Simulation summary

Ni5BiTe2 [I4/mmm] / r2SCAN+rVV10 (remark: without LO-TO splitting) / top optical phonon: 247 cm⁻¹
Ta2W5 [I4/mmm, tetragonal] / PET-MAD-S 1.6 (machine-learned potential) (remark: without LO-TO splitting) / top optical phonon: 194 cm⁻¹
ZnBiI [Cmcm, orthorhombic] / LDA (remark: without LO-TO splitting) / top optical phonon: 199 cm⁻¹
Zr4SiGe [Imma, orthorhombic] / r2SCAN (remark: without LO-TO splitting) / top optical phonon: 323 cm⁻¹
Li2AuCuTe2 [P-6m2, hexagonal] / MACE-MPA-0 (machine-learned potential) (remark: without LO-TO splitting) / top optical phonon: 230 cm⁻¹
Y2AuGe [Amm2, orthorhombic] / HSE06 (remark: without LO-TO splitting) / top optical phonon: 180 cm⁻¹
In2Al2P3Sb [R3m, rhombohedral] / LDA (remark: without LO-TO splitting) / top optical phonon: 437 cm⁻¹
Cs2LiAuF6 [I4/mmm], +2.25% shear strain between [110] and [001] / r2SCAN (remark: without LO-TO splitting) / top optical phonon: 595 cm⁻¹